tellurium-doped AlAs (F-43m) with a dopant concentration of 6.8×10²⁰ atoms/cm³ (3.12% of the arsenic replaced) (neutral dopants in a periodic supercell, undoped r2SCAN lattice parameters, without SOC) was studied in TASK on r²SCAN geometries (remark: the same calculation in HSE06 missed its lab check), where its calculated bandgap shift of the undoped host with the same number of added electrons and a uniform compensating background equals -0.054 eV, its optical effective mass of the undoped host with the same number of electrons added in a jellium background equals 0.383 m_e and its unscreened free-carrier plasma energy of the undoped crystal with as many electrons and a uniform neutralising background equals 1.57 eV.

ZnSe (F-43m) with 6.25% of the Se atoms replaced by I (1.4×10²¹ cm⁻³) (neutral dopants in a periodic supercell, undoped r2SCAN lattice parameters, without SOC) was studied in LAK on r²SCAN geometries (remark: the same calculation in HSE06 missed its lab check), where its calculated bandgap shift of the undoped host with the same number of added electrons and a uniform compensating background equals -0.012 eV.

cubic BN (F-43m) with Ge on 6.25% of the B sites (5.3×10²¹ cm⁻³) (periodic array of neutral dopants, at the undoped r2SCAN lattice, no spin-orbit coupling) was studied in r2SCAN meta-GGA (remark: the same calculation in HSE06 missed its lab check), where its calculated bandgap shift of the undoped host with the same number of added electrons and a uniform compensating background equals -0.047 eV, its optical effective mass of the undoped host with the same number of electrons added in a jellium background equals 0.478 m_e and its unscreened free-carrier plasma energy of the undoped crystal with as many electrons and a uniform neutralising background equals 3.91 eV.

cubic SrTiO3 (Pm-3m) with Nb on 12.5% of the Ti sites (2.1×10²¹ cm⁻³) (periodic array of neutral dopants, at the undoped r2SCAN lattice, no spin-orbit coupling) was studied in r2SCAN meta-GGA (remark: the same calculation in HSE06 missed its lab check; forms that distort the whole host were lower), where its calculated bandgap shift of the undoped host with the same number of added electrons and a uniform compensating background equals 0.177 eV, its optical effective mass of the undoped host with the same number of electrons added in a jellium background equals 0.790 m_e and its unscreened free-carrier plasma energy of the undoped crystal with as many electrons and a uniform neutralising background equals 1.91 eV.